With CAM-B3LYP, we obtain for GaAs5Se6Te3 [#156] a calculated band gap of 2.98 eV.

With EAM (force field), we obtain for Fe4Ag3Pt2 [Imm2] a bulk modulus of 163 GPa.